Simulation summary

formula; case; method; remark; trap energy ET − EV for the +1/0 transition, referenced to the Si valence band [eV]
H-decorated C_Si near the interface of SiO₂ on Si(001), interface model 3; 3.6 Å into the Si from interface 1; r2SCAN meta-GGA; "one site in one model; one charge is only metastable; the same calculation in HSE06 missed its lab check"; -0.27